Calculated properties

clean (0001) facet of Ru, reaction Ru(tmm)(CO)3 → Ru(tmm)(CO)2* + CO* (Ru(tmm)(CO)3 = tricarbonyl(trimethylenemethane)ruthenium) at a full inhibitor layer of 1-octanethiol (bound by OctSH → C8H17S* + ½ H2; 5.7 per nm²), less one molecule per cell,, 1.57 nm² supercell by r2SCAN+rVV10 (remark: the inhibitors move aside, over an unknown barrier; the reference layer relaxed to a lower form) → shorter of the two Ru-C distances involved in the reaction at the transition state 2.67 Å, longer reacting Ru–C bond distance at the saddle point 3.20 Å, reacting Ru–Ru distance in the transition state 2.71 Å
bare TiN(100), reaction Ru(cymene)(chd) → Ru(cymene)* + chd* (Ru(cymene)(chd) = (1,3-cyclohexadiene)(p-cymene)ruthenium) at a full inhibitor layer of bis(dimethylamino)dimethylsilane (bound by SiMe2(NMe2)2 → SiC4H12N* + C2H6N*; 1.1 per nm²), less one molecule per cell,, 1.78 nm² cell by r2SCAN+rVV10 → reacting Ru-C distance at the transition state, shortest of 4 3.16 Å, reacting Ru-C distance at the transition state, longest of 4 4.55 Å, reacting Ru-N distance at the transition state 1.95 Å, reacting C-Ti distance at the transition state 3.20 Å